First-principles data

ZnAuBa4 in P4/mmm | r2SCAN meta-GGA | density 5.246 g/cm³ | mean distance to the nearest neighbour 3.459 Å | lattice constant a 4.098 Å | lattice constant c 15.30 Å | mean distance from the Au site to its 8 nearest neighbours 3.443 Å
NbTi3Si8 in Cm | r2SCAN meta-GGA | density 4.450 g/cm³ | mean distance to the nearest neighbour 2.491 Å | lattice constant a 7.055 Å | lattice constant b 7.172 Å | lattice constant c 7.027 Å | β of the conventional cell 104.5 °
TiMo2Si3 in Amm2 | r2SCAN meta-GGA | density 6.318 g/cm³ | mean distance to the nearest neighbour 2.618 Å | lattice constant a 4.552 Å | lattice constant b 4.571 Å | lattice constant c 8.186 Å | mean distance from the Ti site to its 10 nearest neighbours 2.677 Å
K4SeSO6 in P3m1 | r2SCAN meta-GGA | density 2.734 g/cm³ | mean distance to the nearest neighbour 2.023 Å | lattice constant a 6.047 Å | lattice constant c 6.971 Å | mean distance from S to its 3 nearest neighbours 1.532 Å | mean distance from Se to its 3 nearest neighbours 1.691 Å
Sn3SeTe2 in C2/c | r2SCAN meta-GGA | density 6.240 g/cm³ | mean distance to the nearest neighbour 3.058 Å | lattice constant a 7.633 Å | lattice constant b 13.33 Å | lattice constant c 7.666 Å | β of the conventional cell 109.6 °
In2TlCsCl4 in P2/m | r2SCAN meta-GGA | density 4.171 g/cm³ | mean distance to the nearest neighbour 3.230 Å | lattice constant a 8.002 Å | lattice constant b 4.656 Å | lattice constant c 8.044 Å | β of the conventional cell 109.7 °
MgLu2 in P63/mmc | r2SCAN meta-GGA | density 7.640 g/cm³ | mean distance to the nearest neighbour 3.155 Å | lattice constant a 5.278 Å | lattice constant c 6.744 Å | mean distance from the Mg site to its 11 nearest neighbours 3.344 Å
GaAl4CuO8 in R3m | r2SCAN meta-GGA | density 4.647 g/cm³ | mean distance to the nearest neighbour 1.865 Å | lattice constant a 5.680 Å | lattice constant c 14.17 Å | mean distance from Ga to its 4 nearest neighbours 1.956 Å | mean distance from Al to its 4 nearest neighbours 1.879 Å